Within r²SCAN, tetragonal MgCu₂TiO₄ [I4̄, No. 82] is found to have a formation enthalpy of -2.07 eV per atom.

monoclinic V₂Mo₅ [C2/m, No. 12] was studied in HSE06, where its formation enthalpy equals -0.13 eV per atom.

Within HSE06, trigonal SnIn₄Te₇ [P3̄m1, No. 164] (remark: doubtful: it includes the strain energy of another functional's geometry) is found to have a formation enthalpy of -0.33 eV per atom.

Within PBEsol, NdCu2GeP [I4mm] is found to have a formation enthalpy of -0.66 eV per atom.

trigonal VPt₄Si₅ [P3m1, No. 156] was studied in MACE-MPA-0 (machine-learned potential), where its formation enthalpy equals -0.50 eV per atom.

Within r²SCAN, orthorhombic bismuth vanadate (BiVO₄) [Cmcm, No. 63] is found to have a formation enthalpy of -2.09 eV per atom.

Within PBEsol, tetragonal Cr₅Mo₄Fe [P4/mmm, No. 123] is found to have a formation enthalpy of 0.11 eV per atom.

rhombohedral NaRhCl₆ [R3̄, No. 148] was studied in mBEEF (remark: doubtful: it includes the strain energy of another functional's geometry), where its formation enthalpy equals -0.80 eV per atom.

Within SCAN, Ir4MgZnAl2 [I4/mmm] (remark: doubtful: it includes the strain energy of another functional's geometry) is found to have a formation enthalpy of -0.77 eV per atom.

trigonal CaPb₂Te₃ [P3̄m1, No. 164] was studied in HSE06, where its formation enthalpy equals -0.91 eV per atom.

tetragonal FeNi₂Al₃ [P4/mmm, No. 123] was studied in r²SCAN, where its formation enthalpy equals -0.53 eV per atom.

Within HSE06+D3(BJ), hexagonal CsAs₄N₃O₆ [P6/mmm, No. 191] (remark: doubtful: it includes the strain energy of another functional's geometry) is found to have a formation enthalpy of -0.96 eV per atom.

vacancy-ordered double perovskite cesium tin(IV) iodide was studied in PET-MAD-S 1.6 (machine-learned potential), where its formation enthalpy equals -1.24 eV per atom.

InGa4AlAs6 [Pmm2] was studied in r²SCAN, where its formation enthalpy equals -0.46 eV per atom.

Within r²SCAN, orthorhombic SrEuPd₂As₂ [Imm2, No. 44] is found to have a formation enthalpy of -1.13 eV per atom.

Within LDA, monoclinic In₂SSeTe [Pm, No. 6] (remark: doubtful: it includes the strain energy of another functional's geometry) is found to have a formation enthalpy of -0.48 eV per atom.

tetragonal Zr₂TaCu₃ [P4/mmm, No. 123] was studied in HSE06 (remark: doubtful: the cells may be in different spin or electronic states, so their differences needn't come from the stated change), where its formation enthalpy equals 0.05 eV per atom.

Within r2SCAN+rVV10, cubic Cr₄AgZnO₈ [F4̄3m, No. 216] is found to have a formation enthalpy of -2.05 eV per atom.

Within PBEsol, trigonal SrHg₅P₄ [P3̄m1, No. 164] is found to have a formation enthalpy of -0.06 eV per atom.

Within SevenNet-l3i5 (machine-learned potential), monoclinic GaAl₃P₂As₂ [C2, No. 5] is found to have a formation enthalpy of -0.53 eV per atom.

monoclinic CuAg₂O [C2/m, No. 12] was studied in HSE06 (remark: doubtful: it includes the strain energy of another functional's geometry), where its formation enthalpy equals -0.04 eV per atom.

Within LDA, tetragonal Mo₄IrCoSi₂ [P4̄m2, No. 115] is found to have a formation enthalpy of -0.10 eV per atom.

Within r²SCAN, monoclinic Cu₂GeSeS₂ [Cc, No. 9] is found to have a formation enthalpy of -0.37 eV per atom.

Within HSE06, rhombohedral Y₅Ti₃N₈ [R3̄m, No. 166] (remark: doubtful: it includes the strain energy of another functional's geometry) is found to have a formation enthalpy of -1.69 eV per atom.